1. W₂Mo₃S₅Se₅ in Cm, No. 8, sheet, 2 ML: vdW-DF2 calculated band gap 1.14 eV
2. 2H-BaNiO3 in P63/mmc, (11-20) surface, 11.2 Å film: optB88-vdW ionization potential 4.61 eV